TASK predicts that a Si vacancy near the interface of SiO2 on 4H-SiC(1-100) (2.8 Å into the 4H-SiC from interface 1, at a site bonded to 4 C) (remark: one site in one model; the defect moves or rebonds away from this site; the same calculation in HSE06 missed its lab check) has a Fermi level above the 4H-SiC VBM at which charge states +2 and +1 have equal formation energy of 0.91 eV and a Fermi level above the 4H-SiC VBM at which charge states +1 and -1 have equal formation energy of 1.37 eV.